Calculated properties

- vanadium diantimonide (VSb2) (space group No. 70), 121Sb Mössbauer effect: r²SCAN site-averaged isomer shift δIS (rel. to InSb) -0.91 mm/s
- Bi2Sb2Po3Se3 (space group R3m), 121Sb Mössbauer spectrum: r²SCAN+rVV10 site-averaged isomer shift δIS (rel. to InSb) -6.15 mm/s
- Sb2Te2Se (space group R3m), 121Sb Mössbauer spectrum: r²SCAN+rVV10 site-averaged isomer shift δIS (rel. to InSb) -6.40 mm/s
- Ba8Zr3Sb4O24 (space group I4/mmm), 121Sb Mössbauer spectrum: r²SCAN site-averaged isomer shift δIS (rel. to InSb) 7.68 mm/s
- LaNiSb2 (space group P4/nmm), 121Sb Mössbauer spectrum: r²SCAN site-averaged isomer shift δIS (rel. to InSb) 0.21 mm/s
- YAg2Sb2 (space group No. 63), 121Sb Mössbauer effect: r²SCAN site-averaged isomer shift δIS (rel. to InSb) -0.19 mm/s
- Y7C2Sb3 (space group No. 65), 121Sb Mössbauer effect: r²SCAN site-averaged isomer shift δIS (rel. to InSb) 1.44 mm/s
- Sr2Cu4SnSb3 (space group No. 115), 121Sb Mössbauer effect: r²SCAN site-averaged isomer shift δIS (rel. to InSb) 1.08 mm/s
- TaSb3O8 (space group No. 7), 121Sb Mössbauer effect: r²SCAN site-averaged isomer shift δIS (rel. to InSb) -0.99 mm/s
- Au4SnSb3 (space group Imm2), 121Sb Mössbauer spectrum: r²SCAN site-averaged isomer shift δIS (rel. to InSb) -2.94 mm/s
- BaPtCuSb2 (space group No. 129), 121Sb Mössbauer effect: r²SCAN site-averaged isomer shift δIS (rel. to InSb) 0.36 mm/s
- La2MnNi3Sb4 (space group No. 115), 121Sb Mössbauer effect: r²SCAN site-averaged isomer shift δIS (rel. to InSb) 1.35 mm/s
- Sb3Te (space group No. 166), 121Sb Mössbauer effect: r²SCAN+rVV10 site-averaged isomer shift δIS (rel. to InSb) -3.07 mm/s
- Sr2Rh4PdSb3 (space group P-4m2), 121Sb Mössbauer spectrum: r²SCAN site-averaged isomer shift δIS (rel. to InSb) 1.67 mm/s
- Cs2BaHgSb2 (space group No. 26), 121Sb Mössbauer effect: r²SCAN+rVV10 site-averaged isomer shift δIS (rel. to InSb) 0.47 mm/s
- Sb2XeF14 (space group No. 2), 121Sb Mössbauer effect: r²SCAN+rVV10 site-averaged isomer shift δIS (rel. to InSb) 9.70 mm/s